Calculated properties

| Formula | Symmetry | Method | Net moment [μB/atom] |
|---|---|---|---|
| Tl2O | R-3m | r2SCAN | 0.00 |
| TiV₂BeGe | I4/mmm | r2SCAN | 0.00 |
| BeMnF₄ | Cmcm | r²SCAN+U | 0.00 |
| Cs₂Se | P4/nmm | r²SCAN+rVV10 | 0.00 |
| KMg4P3 | R-3m | r2SCAN | 0.00 |
| CsCaYF₆ | F4̄3m | r2SCAN | 0.00 |
| BaPdF₄ | P4₂/mmc | r2SCAN | 0.00 |
| Hg2FeWO6 | Imm2 | r²SCAN+U | 0.00 |
| YbHgPb | P6₃/mmc | r2SCAN | 0.00 |
| AlSiTe₃ | P3̄1m | r²SCAN+rVV10 | 0.00 |
| Gd₂ScB₆ | P6/mmm | PBE | 0.00 |
| CHBr3 | P-3 | r²SCAN+rVV10 | 0.00 |